DFT results

| Formula | Space group | System | Method | Remark | Result | measured |
|---|---|---|---|---|---|---|
| PtTa2Se6 | C2/m | - | mBEEF | - | density of states within about 0.2 eV of the Fermi level 0.149 states/eV per atom | - |
| Nb9NiPt17 | Imm2 | - | AM05 | - | density of states within about 0.4 eV of the Fermi level 0.580 states/eV per atom | - |
| Na2In2GeSe6 | Cc | - | r²SCAN | - | lattice constant a 12.75 Å; lattice constant b 8.262 Å; lattice constant c 12.94 Å | - |
| IrIn2 | I4/mcm | (101) surface, 8.5 Å film | HSE06 | - | work function 4.48 eV | - |
| Mn2Fe5Al | I4/mmm | (100) surface, 3.9 Å film | GGA-PBEsol | doubtful | calculated band gap 0.00 eV | - |
| LaP2 | Cc | zirconium replacing lanthanum (site 2 of 4), 1 in 8 | GGA-PBEsol | - | lattice constant a 12.26 Å; lattice constant b 13.67 Å; lattice constant c 8.675 Å; mean distance from the doped site to its 9 nearest neighbours 2.821 Å; change in volume per atom -3.607 % | - |
| PtCu3Zn | C2/m | (001) surface, 16.5 Å film | r²SCAN | - | mean distance to the nearest neighbour 2.527 Å; distance between the film's outermost nuclei 15.30 Å; shortest distance between two atoms 2.471 Å | - |
| MgZn6Ga2 | Immm | (010) surface, 7.4 Å film | HSE06 | - | density of states within about 0.2 eV of the Fermi level 0.370 states/eV per atom | - |
| SrAg2GeS4 | I222 | (001) surface, 7.6 Å film | HSE06 | - | calculated band gap 2.63 eV | bulk SrAg2GeS4 (tetragonal): band gap 1.73 eV |
| Fe5Ir | P4/mmm | - | r2SCAN+rVV10 | - | net magnetic moment 2.46 μB/atom | - |
| IrGe4 | C2/c | - | mTASK | - | density of states within about 0.4 eV of the Fermi level 0.264 states/eV per atom | - |
| Fe2Co3Ge | P-3m1 | neutral vacant cobalt site (next to 5 Fe and 3 Ge), 36-atom cell, from the pure elements | r2SCAN+rVV10 | doubtful: it includes the strain energy of another functional's geometry | formation energy 1.17 eV | - |
| B1 PbSe | - | platinum replacing lead, 1 in 16 | r²SCAN | doubtful | mean distance from the doped site to its 6 nearest neighbours 2.704 Å | - |
| Sc2ZnAl3 | R-3m | niobium replacing scandium, 1 in 8 | r²SCAN | - | substitution energy 0.57 eV | - |
| BaIrGeO6 | P312 | (11-20) surface, 10.2 Å film | LDA | not the ground state; doubtful | work function 5.78 eV | - |
| V15Ru | Pm-3m | neutral vacant vanadium site (site 3 of 4), 32-atom cell, Ru-rich | PET-OMat-S (machine-learned potential) | - | formation energy 2.66 eV | - |